[Boltzmann equation in r2SCAN+U] Cr2SiO4 (space group Fddd): wave-like tunneling fraction of the lattice thermal conductivity at 600 K from the Boltzmann transport equation with r2SCAN+U = 11.06 %, mean phonon Γ/ω at 600 K (r2SCAN+U BTE) = 3.30 %
[Boltzmann equation in r2SCAN+U] CrGaO3 (space group C2/c, No. 15): wave-like tunneling fraction of the lattice thermal conductivity at 600 K from the Boltzmann transport equation with r2SCAN+U = 3.88 %, mean phonon Γ/ω at 600 K (r2SCAN+U BTE) = 1.34 %